Simulation summary

Br-covered Cu(110) at a coverage of 8.4 Br atoms/nm², starting from the clean surface, A = 0.72 nm² per surface cell by r2SCAN+rVV10 (remark: from a provisional projection) => mean Br-Cu ICOHP (added Br bonded to 2 Cu) -1.34 eV, mean Br-Cu bond order ICOBI (added Br bonded to 2 Cu) 0.20